Computed values

Calculations on Sc2Hf4C3S3 (space group C2/c) with HSE06 hybrid DFT yield a computed energy gap of 0.00 eV.
Calculations on C10H9NO3 (space group P-1, No. 2) with r²SCAN+rVV10 yield a computed energy gap of 3.92 eV.
With HSE06 hybrid DFT, we obtain for As5Fe4O13 (space group P-1, No. 2) a computed energy gap of 1.61 eV.
Calculations on Pd5Al2 (space group Pnma) with r2SCAN meta-GGA yield a computed energy gap of 0.00 eV.
With HSE06 hybrid DFT, we obtain for the strontium zirconium titanium oxide Sr2ZrTiO6 (space group P4mm, No. 99) a computed energy gap of 3.46 eV.
Calculations on intermetallic GdCuSn (space group P63mc, No. 186) with HSE06 hybrid DFT yield a computed energy gap of 0.00 eV.
With HSE06 hybrid DFT, we obtain for CaHISe (space group P63mc, No. 186) a computed energy gap of 4.52 eV.
With HSE06 hybrid DFT, we obtain for As4Fe2Hf2Pd2Ti (space group Pm, No. 6) a computed energy gap of 0.00 eV.
Calculations on Br7INb3 (space group P3m1, No. 156) with HSE06 hybrid DFT yield a computed energy gap of 1.15 eV.
Calculations on Fe4Ge2Si2Ti3 (space group Immm, No. 71) with HSE06 hybrid DFT yield a computed energy gap of 0.00 eV.
Calculations on O7P2V (space group P-1, No. 2) with HSE06 hybrid DFT yield a computed energy gap of 2.71 eV.
Calculations on the cadmium beryllium telluride Cd3BeTe4 (space group I-42m, No. 121) with GW (G₀W₀@r²SCAN) yield a computed energy gap of 2.35 eV.
Calculations on the yttrium nickel germanide Y2Ni3Ge (space group R-3m, No. 166) with r2SCAN meta-GGA yield a computed energy gap of 0.00 eV.
With HSE06 hybrid DFT, we obtain for RbCrGeSe3 (space group P21/m) a computed energy gap of 1.12 eV.
Calculations on the strontium palladium zinc phosphide Sr3Pd2Zn2P4 (space group P-3m1, No. 164) with HSE06 hybrid DFT yield a computed energy gap of 0.00 eV.
Calculations on intermetallic TaV6W5 (space group Immm, No. 71) with r2SCAN meta-GGA yield a computed energy gap of 0.00 eV.
With r²SCAN+rVV10, we obtain for the rubidium strontium cerium sulfide Rb2SrCeS4 (space group P2/m, No. 10) a computed energy gap of 1.14 eV.
Calculations on C8H10Cl2MnN4O2 (space group C2/c, No. 15) with HSE06 hybrid DFT yield a computed energy gap of 2.84 eV.
With r2SCAN meta-GGA, we obtain for intermetallic ZrTi2Rh2In3 (space group Amm2, No. 38) a computed energy gap of 0.00 eV.
Calculations on the manganese thorium telluride MnThTe3 (space group Cmcm, No. 63) with HSE06 hybrid DFT yield a computed energy gap of 0.68 eV.
With r²SCAN+rVV10, we obtain for Ge4SSeTe2 (space group Fmm2, No. 42) a computed energy gap of 0.00 eV.
With HSE06 hybrid DFT, we obtain for ferrous pyrophosphate (Fe2P2O7) (space group P21/c, No. 14) a computed energy gap of 4.01 eV.
Calculations on the copper iron sulfide Cu5FeS4 (space group Pm, No. 6) with HSE06 hybrid DFT yield a computed energy gap of 0.66 eV. Measurements on Cu5FeS4 (Pbca) find a band gap of 1.0 eV.
With HSE06 hybrid DFT, we obtain for ClIrSe (space group P3m1, No. 156) a computed energy gap of 2.56 eV.